First-principles data

PBEsol (partly with r²SCAN force constants) + T-matrix and Boltzmann transport gives Mg on Ga's site in zinc-blende GaSb (F-43m) (charge -1, no free-carrier scattering, 1e20 defects/cm³) (remark: the same calculation in r2SCAN missed its lab check on dopants that give free carriers; the host's gap nearly or wholly closes in this functional) a phonon thermal conductivity at 300 K with the defect's mass mismatch but unchanged force constants of 27.1 W/(m·K).

HSE06 (partly with r²SCAN force constants) + T-matrix and Boltzmann transport gives Si replacing In in zinc-blende InAs (1×10²⁰ cm⁻³ of defects in the +1 charge state, neglecting phonon-carrier scattering) (remark: the same calculation in r2SCAN missed its lab check on dopants that give free carriers) a phonon thermal conductivity at 300 K with the defect's mass mismatch but unchanged force constants of 22.0 W/(m·K).

PBEsol (partly with r²SCAN force constants) + T-matrix and Boltzmann transport predicts that Sn on Si's site in 4H-SiC (P63mc) (4H polytype, hexagonal (h) Si site, neutral, 1e20 defects/cm³) (remark: the same calculation in r2SCAN missed its lab check; from a small supercell, whose images affect the defect strongly) has a lattice thermal conductivity perpendicular to the c axis at 300 K of 165 W/(m·K) and a κ$_L$ ∥ c at 300 K of 145 W/(m·K).

PBEsol (partly with r²SCAN force constants) + T-matrix and Boltzmann transport predicts that N replacing O in β-Ga$_2$O$_3$ (3-fold O site (2 tetrahedral Ga neighbors), q = 0, 1 unpaired e⁻, defect density 1e20 cm^-3, isotropic average) (remark: the same calculation in r2SCAN missed its lab check; leaves out scattering by the defect's spin or reorientation) has a LTC at 300 K with a 20 nm boundary MFP of 5.63 W/(m·K), a LTC at 300 K with a 100 nm boundary MFP of 9.17 W/(m·K) and a LTC at 300 K with a 1000 nm boundary MFP of 13.8 W/(m·K).

HSE06 (partly with r²SCAN force constants) + T-matrix and Boltzmann transport predicts that Li at an interstitial site in alpha-Al$_2$O$_3$ (R$\bar{3}$c) (+1 charge state, excluding phonon scattering by free carriers, isotropic average) (remark: the same calculation in r2SCAN missed its lab check on dopants that give free carriers; the defect's scattering is probably a little low) has a lattice contribution to the thermal conductivity at 300 K with 1 × 10¹⁷ defects per cm³ of 37.3 W/(m·K), a lattice thermal conductivity at 300 K for a defect concentration of 1 × 10¹⁸ cm⁻³ of 37.3 W/(m·K), a lattice thermal conductivity (LTC) with 1 × 10^19 defects/cm^3 at T = 300 K of 37.0 W/(m·K), a phononic thermal conductivity at 300 K with 1 × 10²⁰ defects per cubic centimeter of 34.5 W/(m·K) and a k$_L$ (300 K, defect conc. 1e21 cm⁻³) of 25.7 W/(m·K).

r²SCAN + T-matrix and Boltzmann transport gives F at a substitutional site in c-Si (off-centre F configuration, q = +1, n$_{def}$ = 1 × 10^20 cm^-3, phonon–electron scattering omitted) (remark: this method missed its lab check on dopants that give free carriers; rough, as an atom is too loosely held to be harmonic) a phonon thermal conductivity at 300 K with the defect's mass mismatch but unchanged force constants of 157 W/(m·K) and a LTC at 300 K with the defect modelled solely by changes in interatomic force constants of 44.9 W/(m·K).

PBEsol (partly with r²SCAN force constants) + T-matrix and Boltzmann transport predicts that As at a substitutional site in diamond-cubic Ge (1×10²⁰ cm⁻³ of defects in the +1 charge state, neglecting phonon-carrier scattering) (remark: the same calculation in r2SCAN missed its lab check on dopants that give free carriers; the host's gap nearly or wholly closes in this functional) has a LTC at 300 K with a 20 nm boundary MFP of 7.01 W/(m·K), a LTC at 300 K with a 100 nm boundary MFP of 15.2 W/(m·K) and a LTC at 300 K with a 1000 nm boundary MFP of 28.6 W/(m·K).

HSE06 (partly with r²SCAN force constants) + T-matrix and Boltzmann transport predicts that Sc on Si's site in beta-Si3N4 (P63/m) (charge -1, no free-carrier scattering, 1e20 defects/cm³, averaged over directions) (remark: the same calculation in r2SCAN missed its lab check on dopants that give free carriers; this method makes the pure crystal's conductivity far too high) has a phonon thermal conductivity at 300 K with the defect's mass mismatch but unchanged force constants of 176 W/(m·K).

HSE06 (partly with r²SCAN force constants) + T-matrix and Boltzmann transport predicts that C replacing Al in B3 AlAs (charge state +1, free-carrier scattering neglected) (remark: the same calculation in r2SCAN missed its lab check on dopants that give free carriers; the defect's scattering is probably a little low) has a lattice contribution to the thermal conductivity at 300 K with 1 × 10¹⁷ defects per cm³ of 99.9 W/(m·K), a lattice thermal conductivity at 300 K for a defect concentration of 1 × 10¹⁸ cm⁻³ of 97.9 W/(m·K), a lattice thermal conductivity (LTC) with 1 × 10^19 defects/cm^3 at T = 300 K of 84.0 W/(m·K), a phononic thermal conductivity at 300 K with 1 × 10²⁰ defects per cubic centimeter of 48.5 W/(m·K) and a k$_L$ (300 K, defect conc. 1e21 cm⁻³) of 21.1 W/(m·K).

HSE06 (partly with r²SCAN force constants) + T-matrix and Boltzmann transport predicts that Nb on Zn's site in ZnInGaO4 (R3m) (ordered model, charge +3, no free-carrier scattering, 1e20 defects/cm³, averaged over directions) (remark: the same calculation in r2SCAN missed its lab check on dopants that give free carriers; the defect's scattering is probably a little low; the real, disordered material conducts heat much less well) has a LTC at 300 K with the defect modelled solely by changes in interatomic force constants of 18.0 W/(m·K).

r²SCAN + T-matrix and Boltzmann transport gives Cr replacing Ga in hexagonal GaN (q = +1, 2 unpaired e⁻, directional avg., excl. free-carrier scattering) (remark: this method missed its lab check on dopants that give free carriers; the defect's scattering is probably a little low; leaves out scattering by the defect's spin or reorientation; the change in the bonds probably reaches beyond the atoms calculated) a lattice contribution to the thermal conductivity at 300 K with 1 × 10¹⁷ defects per cm³ of 240 W/(m·K), a lattice thermal conductivity at 300 K for a defect concentration of 1 × 10¹⁸ cm⁻³ of 240 W/(m·K), a lattice thermal conductivity (LTC) with 1 × 10^19 defects/cm^3 at T = 300 K of 232 W/(m·K), a phononic thermal conductivity at 300 K with 1 × 10²⁰ defects per cubic centimeter of 189 W/(m·K) and a k$_L$ (300 K, defect conc. 1e21 cm⁻³) of 106 W/(m·K).

r²SCAN + T-matrix and Boltzmann transport gives K at a substitutional site in diamond (C) (defect charge +1, spin moment 2 μ$_B$, phonon-electron scattering not included) (remark: this method missed its lab check on dopants that give free carriers; leaves out scattering by the defect's spin or reorientation; rough, as it's largely extrapolated to long waves) a k$_L$ (300 K, defect conc. 1e21 cm⁻³) of 180 W/(m·K).

HSE06 (partly with r²SCAN force constants) + T-matrix and Boltzmann transport gives Fe replacing B in BN (F$\bar{4}$3m) (charge state 0, 5 unpaired spins, defect concentration 1e20 cm⁻³) (remark: the same calculation in r2SCAN missed its lab check; leaves out scattering by the defect's spin or reorientation) a phonon thermal conductivity at 300 K with the defect's mass mismatch but unchanged force constants of 407 W/(m·K) and a LTC at 300 K with the defect modelled solely by changes in interatomic force constants of 479 W/(m·K).

HSE06 (partly with r²SCAN force constants) + T-matrix and Boltzmann transport predicts that Sb replacing In in bixbyite In$_2$O$_3$ (Ia$\bar{3}$) (In(S$_6$) site, q = +2, without phonon-carrier scattering, n$_{def}$ = 1e20 cm⁻³) (remark: the same calculation in r2SCAN missed its lab check on dopants that give free carriers; the defect's scattering is probably a little low) has a LTC at 300 K with a 20 nm boundary MFP of 3.61 W/(m·K), a LTC at 300 K with a 100 nm boundary MFP of 5.94 W/(m·K) and a LTC at 300 K with a 1000 nm boundary MFP of 9.86 W/(m·K).

r²SCAN + T-matrix and Boltzmann transport gives Li replacing Be in wurtzite BeO (defects of charge -1 at 1×10²⁰ cm⁻³, no scattering by free electrons or holes, mean over crystal directions) (remark: this method missed its lab check on dopants that give free carriers; the defect's scattering is probably a little low) a LTC at 300 K with the defect modelled solely by changes in interatomic force constants of 225 W/(m·K).

r²SCAN + T-matrix and Boltzmann transport predicts that V on Ga's site in zinc-blende GaAs (F-43m) (neutral, 2 unpaired electrons) (remark: this method missed its lab check; leaves out scattering by the defect's spin or reorientation) has a lattice contribution to the thermal conductivity at 300 K with 1 × 10¹⁷ defects per cm³ of 42.6 W/(m·K), a lattice thermal conductivity at 300 K for a defect concentration of 1 × 10¹⁸ cm⁻³ of 42.4 W/(m·K), a lattice thermal conductivity (LTC) with 1 × 10^19 defects/cm^3 at T = 300 K of 41.3 W/(m·K), a phononic thermal conductivity at 300 K with 1 × 10²⁰ defects per cubic centimeter of 33.8 W/(m·K) and a k$_L$ (300 K, defect conc. 1e21 cm⁻³) of 17.3 W/(m·K).

HSE06 (partly with r²SCAN force constants) + T-matrix and Boltzmann transport predicts that Al on Sn's site in rutile SnO2 (P42/mnm) (charge -1, no free-carrier scattering, 1e20 defects/cm³) (remark: the same calculation in r2SCAN missed its lab check on dopants that give free carriers; the defect's scattering is probably a little low) has a lattice thermal conductivity perpendicular to the c axis at 300 K of 34.4 W/(m·K) and a κ$_L$ ∥ c at 300 K of 49.3 W/(m·K).

PBEsol (partly with r²SCAN force constants) + T-matrix and Boltzmann transport gives F replacing P in zinc-blende GaP (zero net charge, vacancy-interstitial-type complex with fluorine off-center, concentration 1x10^20 cm^-3) (remark: the same calculation in r2SCAN missed its lab check; rough, as an atom is too loosely held to be harmonic) a phonon thermal conductivity at 300 K with the defect's mass mismatch but unchanged force constants of 93.9 W/(m·K) and a LTC at 300 K with the defect modelled solely by changes in interatomic force constants of 28.3 W/(m·K).

r²SCAN + T-matrix and Boltzmann transport gives H on N's site in wurtzite AlN (P63mc) (charge -2, H relaxed off the site, like an interstitial beside a vacancy, no free-carrier scattering, 1e20 defects/cm³, averaged over directions) (remark: this method missed its lab check on dopants that give free carriers; the defect's scattering is probably a little low; its structure depends on the supercell's size) a LTC at 300 K with a 20 nm boundary MFP of 26.8 W/(m·K), a LTC at 300 K with a 100 nm boundary MFP of 53.6 W/(m·K) and a LTC at 300 K with a 1000 nm boundary MFP of 89.2 W/(m·K).

HSE06 (partly with r²SCAN force constants) + T-matrix and Boltzmann transport predicts that Ga on Ge's site in rutile GeO2 (P42/mnm) (charge -1, no free-carrier scattering, averaged over directions) (remark: the same calculation in r2SCAN missed its lab check on dopants that give free carriers; the defect's scattering is probably a little low) has a lattice contribution to the thermal conductivity at 300 K with 1 × 10¹⁷ defects per cm³ of 52.5 W/(m·K), a lattice thermal conductivity at 300 K for a defect concentration of 1 × 10¹⁸ cm⁻³ of 52.4 W/(m·K), a lattice thermal conductivity (LTC) with 1 × 10^19 defects/cm^3 at T = 300 K of 52.2 W/(m·K), a phononic thermal conductivity at 300 K with 1 × 10²⁰ defects per cubic centimeter of 50.4 W/(m·K) and a k$_L$ (300 K, defect conc. 1e21 cm⁻³) of 40.3 W/(m·K).

PBEsol (partly with r²SCAN force constants) + T-matrix and Boltzmann transport predicts that Mg on Al's site in zinc-blende AlP (F-43m) (charge -1, no free-carrier scattering) (remark: the same calculation in r2SCAN missed its lab check on dopants that give free carriers; the defect's scattering is probably a little low) has a lattice contribution to the thermal conductivity at 300 K with 1 × 10¹⁷ defects per cm³ of 82.6 W/(m·K), a lattice thermal conductivity at 300 K for a defect concentration of 1 × 10¹⁸ cm⁻³ of 82.3 W/(m·K), a lattice thermal conductivity (LTC) with 1 × 10^19 defects/cm^3 at T = 300 K of 79.0 W/(m·K), a phononic thermal conductivity at 300 K with 1 × 10²⁰ defects per cubic centimeter of 61.6 W/(m·K) and a k$_L$ (300 K, defect conc. 1e21 cm⁻³) of 31.6 W/(m·K).

PBEsol (partly with r²SCAN force constants) + T-matrix and Boltzmann transport gives B on In's site in zinc-blende InP (F-43m) (neutral, 1e20 defects/cm³) (remark: the same calculation in r2SCAN missed its lab check) a LTC at 300 K with a 20 nm boundary MFP of 3.30 W/(m·K), a LTC at 300 K with a 100 nm boundary MFP of 6.78 W/(m·K) and a LTC at 300 K with a 1000 nm boundary MFP of 13.3 W/(m·K).

HSE06 (partly with r²SCAN force constants) + Boltzmann transport (3- and 4-phonon scattering) gives cubic BAs (F-43m) (remark: only informally compared with measurements) a κ$_L$ (300 K, isotopically pure) of 1950 W/(m·K).

r²SCAN + T-matrix and Boltzmann transport predicts that Sc replacing Hf in monoclinic HfO$_2$ (P2$_1$/c) (defects of charge -1 at 1×10²⁰ cm⁻³, no scattering by free electrons or holes, mean over crystal directions) (remark: this method missed its lab check on dopants that give free carriers; the defect's scattering is probably a little low; the host's anharmonic force constants fit less well than usual) has a LTC at 300 K with a 20 nm boundary MFP of 5.07 W/(m·K), a LTC at 300 K with a 100 nm boundary MFP of 7.86 W/(m·K) and a LTC at 300 K with a 1000 nm boundary MFP of 10.9 W/(m·K).